DFT results

[harmonic transition-state theory on RPBE//rev-vdW-DF2] the reaction HCOOH* → CHOH* + O* on Ru(0001) precovered with 0.6 cymene per nm², 1.59 nm² cell, cymene: p-cymene (remark: any barrier to entering the layer is left out): log10 of the reaction probability per collision from the gas (300 °C, if the layer doesn't block it) = -10.9